Computed values

beta-VO(PO<sub>4</sub>) (No. 62) was studied in DFT-r2SCAN, where its splitting of the top two valence bands equals 0.00 eV. Within r2SCAN+rVV10, Sr<sub>2</sub>ZnBiAs (No. 11) is found to have a splitting of the top two valence bands of 0.54 eV. Li<sub>2</sub>ZrTiRh<sub>2</sub>Sn<sub>2</sub> (No. 115) was studied in DFT-r2SCAN, where its splitting of the top two valence bands equals 0.03 eV. Within r2SCAN+rVV10, SrTbCuTe<sub>3</sub> (No. 63) is found to have a splitting of the top two valence bands of 0.00 eV. Within r2SCAN+rVV10, Cs<sub>3</sub>GeS<sub>3</sub> (No. 12) is found to have a splitting of the top two valence bands of 0.40 eV. Within DFT-r2SCAN, RbInO2 (R-3m) is found to have a splitting of the top two valence bands of 0.00 eV. Within DFT-r2SCAN, Ag<sub>2</sub>ScAlO<sub>4</sub> (No. 164) is found to have a splitting of the top two valence bands of 0.05 eV. Within r2SCAN+rVV10, C14H20Se4 (P21/c) is found to have a splitting of the top two valence bands of 0.00 eV. Within DFT-r2SCAN, Rb<sub>2</sub>CaSnO<sub>4</sub> (No. 82) is found to have a splitting of the top two valence bands of 0.00 eV. Within DFT-r2SCAN, Na4PbF6 (Cmcm) is found to have a splitting of the top two valence bands of 0.00 eV. Cs<sub>2</sub>Al<sub>2</sub>O(PO<sub>4</sub>)<sub>2</sub> (No. 2) was studied in DFT-r2SCAN, where its splitting of the top two valence bands equals 0.00 eV. Y<sub>6</sub>UO<sub>12</sub> (No. 148) was studied in DFT-r2SCAN, where its splitting of the top two valence bands equals 0.00 eV. Within DFT-r2SCAN, Cs<sub>2</sub>KHfOF<sub>5</sub> (No. 107) is found to have a splitting of the top two valence bands of 0.00 eV. Within DFT-r2SCAN, Ba<sub>2</sub>Cu<sub>2</sub>Cd<sub>2</sub>S<sub>5</sub> (No. 12) is found to have a splitting of the top two valence bands of 0.05 eV. Within DFT-r2SCAN, alpha-Zn<sub>3</sub>(BO<sub>3</sub>)(PO<sub>4</sub>) is found to have a splitting of the top two valence bands of 0.07 eV. Within DFT-r2SCAN, Ti<sub>2</sub>Fe<sub>3</sub>As<sub>2</sub> (No. 160) is found to have a splitting of the top two valence bands of 0.00 eV. KBiMgBr6 (P312) was studied in r2SCAN+rVV10, where its splitting of the top two valence bands equals 0.27 eV. Sr<sub>2</sub>LaPaBi<sub>4</sub> (No. 10) was studied in r2SCAN+rVV10, where its splitting of the top two valence bands equals 0.04 eV. zinc-blende ZnSe (F-43m) was studied in DFT-r2SCAN, where its splitting of the top two valence bands equals 0.00 eV. Within DFT-r2SCAN, Ra<sub>2</sub>PbF<sub>6</sub> (No. 71) is found to have a splitting of the top two valence bands of 1.14 eV. TlLaBr<sub>4</sub> (No. 15) was studied in r2SCAN+rVV10, where its splitting of the top two valence bands equals 0.00 eV. Within r2SCAN+rVV10, C<sub>5</sub>H<sub>10</sub>N<sub>2</sub>O<sub>5</sub> (No. 15) is found to have a splitting of the top two valence bands of 0.00 eV. SiP<sub>2</sub>S<sub>6</sub> (No. 146) was studied in r2SCAN+rVV10, where its splitting of the top two valence bands equals 0.19 eV. Within DFT-r2SCAN, Pb<sub>4</sub>(BO<sub>3</sub>)<sub>2</sub>(SO<sub>4</sub>) (No. 14) is found to have a splitting of the top two valence bands of 0.00 eV.